Calculated properties

formula, system, method, remark, Ti–O interatomic distance for the new bond in the product structure [Å]
α-Al2O3(0001) hydroxylated to 15.3 bridging OH/nm², "reaction O-H* + TiCp(NMe2)3 → O-Ti(C5H5)(NMe2)2* + HNMe2 (first ligand exchange), 1.37 nm² surface cell", r2SCAN+rVV10, other bonds change too, 1.82